Compound	Case	Method	Remark	Lower limit of log10 of the uptake rate on NH-covered TiN over that on SiOCH (150 °C)	Lower limit of log10 of the uptake rate on NH-covered TiN over that on SiOCH (250 °C)	Lower limit of log10 of the uptake rate on NH-covered TiN over that on SiOCH (350 °C)	Upper limit of log10 of the uptake rate on NH-covered TiN over that on SiOCH (150 °C)	Upper limit of log10 of the uptake rate on NH-covered TiN over that on SiOCH (250 °C)	Upper limit of log10 of the uptake rate on NH-covered TiN over that on SiOCH (350 °C)
TiN(111), with a full layer of NH in the places of the next N versus methylated amorphous SiO2 (a model of SiOCH), with 2.8 Si-CH3 and 1.4 OH per nm²	initial uptake of tricarbonyl(2,3-dimethylbutadiene)ruthenium with no inhibitor, precursor at 10 Pa	transition-state theory on r2SCAN+rVV10 (no better than guessing on published processes)	this method missed its lab check on sticking probabilities; first steps on ideal surfaces, not a film's selectivity; one patch of a glass that a learned potential made; the limits are for a further step that takes 1 s or no time; the slab may have a lower form; this approach missed its lab check on selectivity; uptake on NH-covered TiN may be too low; uptake on SiOCH may be too low	-10.1	-10.2	-10.2	-3.0	-0.3	1.5